Computed values

Calculations on a Zn atom (bonded to 4 O; 3.49 Å from the defect) at interstitial H (charge -1; as H on metal; nearest metals Zn at 1.8 Å, Ga at 1.8 Å, In at 2.1 Å, In at 2.7 Å and Zn at 3.1 Å) in amorphous InGaZnO4 with HSE06 on r2SCAN geometries (remark: such values missed their lab check; a learned potential made the glass; usually not the lowest form at this charge) yield a zinc-67 quadrupolar coupling C_Q of 21.7 MHz.
Calculations on a Zn atom (bonded to 5 O; 3.41 Å from the defect) at an O vacancy holding one H (charge -1; as H on metal; the missing O was bonded to 1 In and 3 Zn; nearest metals Zn at 1.5 Å, Zn at 1.7 Å, Zn at 1.8 Å, Zn at 2.6 Å and Zn at 2.9 Å) in amorphous indium zinc oxide with an atomic In:Zn ratio of 1:3 with LAK on r2SCAN geometries (remark: such values missed their lab check; a learned potential made the glass; metals trap two of the electrons, and in HSE06 such forms are almost never as stable as charge +1) yield a zinc-67 quadrupolar coupling C_Q of 10.2 MHz.